Calculated properties

At the MACE-MPA-0 (machine-learned potential) level, rhombohedral AlB2GaO7Sr (R3) (remark: without LO-TO splitting) shows a highest zone-center phonon of 1234 cm⁻¹.